First-principles data

compound	space group	case	theory	remark	result
BeHgZnS3 (beryllium mercury zinc sulfide)	Imm2, No. 44	-	r2SCAN+SOC	-	volume 19 Å³/atom
SrAuCuGe2 (strontium gold copper germanide)	I-4m2, No. 119	Sn incorporated on the Ge sublattice (Sn(Ge)), 1 in 10	LDA	doubtful: it includes the strain energy of another functional's geometry	substitution energy 0.0 eV